First-principles data

formula  symmetry  method  Fermi-surface average of v$_{F}$ [10⁵ m/s]  isotropic shear modulus μ (Hill approximation) [GPa]  Young's modulus E in the Hill approximation [GPa]  ν$_{H}$  polycrystalline longitudinal elastic wave velocity v$_{l}$ [km s⁻¹]  transverse sound velocity v$_{t}$ of the polycrystalline aggregate [km s⁻¹]
InTi  Pmma, No. 51  PBEsol  2.261  48.14  125.1  0.300  4.816  2.576